DFT results

crystal, method, remark, result
Pb-for-In substitution in a freestanding monolayer of InSe, r2SCAN+rVV10, "a lower bound, as the guest's own compounds aren't counted; not checked against measurements", "ΔE_f, neutral charge state, In-rich, Pb supplied by fcc Pb 1.46 eV; ΔE_f, neutral charge state, Se-rich, Pb supplied by fcc Pb 0.26 eV"
CH on S's site in free-standing monolayer 1T-SnS2, r2SCAN+rVV10, "a lower bound, as the guest's own compounds aren't counted; not checked against measurements", "formation energy for q = 0, Sn-rich, with μ_C set by graphite and μ_H by H2 gas 2.72 eV; formation energy for q = 0, S-rich, with μ_C set by graphite and μ_H by H2 gas 3.41 eV"
Ti substitutional at the Te site of freestanding single-layer 2H-MoTe2, HSE06, not checked against measurements, formation energy when neutral (from hcp Ti and solid Te) 1.94 eV
Te substitutional at the Se site of freestanding single-layer 2H-MoSe2, rev-vdW-DF2, "a lower bound, as the guest's own compounds aren't counted; not checked against measurements", "zero-charge defect formation energy, molybdenum-rich growth conditions, solid Te as reference phase -0.22 eV; zero-charge defect formation energy, selenium-rich growth conditions, solid Te as reference phase 0.70 eV"
isolated bromine adatom on an unsupported 2H-WSe2 monolayer, rev-vdW-DF2, not checked against measurements, neutral defect formation energy relative to bulk Br 0.62 eV
Pt on Mo's site beside an adatom of H in free-standing monolayer 2H-MoS2, r2SCAN+rVV10, "a lower bound, as the guest's own compounds aren't counted; not checked against measurements", "formation energy when neutral (Mo-rich, with Pt from fcc Pt and H from H2 gas) 4.41 eV; formation energy when neutral (S-rich, with Pt from fcc Pt and H from H2 gas) 1.63 eV"
single Br atom adsorbed on a suspended h-BN monolayer, HSE06, not checked against measurements, neutral defect formation energy relative to bulk Br 0.97 eV
substitutional defect N_Se in an unsupported 1T-HfSe2 sheet one monolayer thick, HSE06, depends on the cell's size; not checked against measurements, neutral-state formation energy with gaseous N2 and solid selenium as the reference phases 1.07 eV
Bi on S's site in free-standing monolayer 1T-HfS2, r2SCAN+rVV10, not checked against measurements, neutral formation energy referenced to solid Bi and α-S 3.71 eV
N on S's site beside N on S's site across the layer in free-standing monolayer 2H-WS2, rev-vdW-DF2, not checked against measurements, neutral-defect formation energy versus N2(g) and α-S 3.35 eV
Nb at the W site of a free-standing 2H-phase Janus WSSe monolayer, rev-vdW-DF2, not checked against measurements, formation energy in the neutral charge state with bulk bcc Nb and bcc W as references -0.63 eV
O on an outer site of N in free-standing monolayer WSi2N4, r2SCAN+rVV10, not checked against measurements, formation energy when neutral (from O2 gas and N2 gas) 0.67 eV
Hf on Zr's site in free-standing monolayer 1T-ZrSe2, rev-vdW-DF2, "a lower bound, as the guest's own compounds aren't counted; not checked against measurements", "defect formation energy in the neutral charge state, Zr-rich limit, hcp Hf reference 0.07 eV; defect formation energy in the neutral charge state, Se-rich limit, hcp Hf reference -3.82 eV"
In on Sn's site in free-standing monolayer SnO, r2SCAN+rVV10, not checked against measurements, neutral formation energy referenced to solid In and α-Sn 0.69 eV